Simulation summary

When the (001) surface of layered perovskite distrontium ruthenate (6.3 Å film) is calculated with r²SCAN, the density of electronic states g(E) within roughly 0.2 eV on either side of the Fermi level is 0.520 states/eV per atom.

When a nanosheet of ordered Hf$_{0.5}$Ti$_{0.5}$Se$_{1.25}$Te$_{0.75}$ [#6] (2 layers) is calculated with HSE06+D3(BJ), the density of electronic states g(E) within roughly 0.2 eV on either side of the Fermi level is 0.153 states/eV per atom.

When the (101) surface of Ca$_2$LaAu$_2$ [#127] (7.6 Å film) is calculated with HISS, the density of electronic states g(E) within roughly 0.2 eV on either side of the Fermi level is 0.625 states/eV per atom.

When the (101) surface of EuFe2P2 [I4/mmm] (7.1 Å film) is calculated with PBEsol, the density of electronic states g(E) within roughly 0.2 eV on either side of the Fermi level is 1.539 states/eV per atom, the spin polarization near the Fermi level is 30.97 % and the highest spin magnetic moment among all atomic sites is 6.665 μB.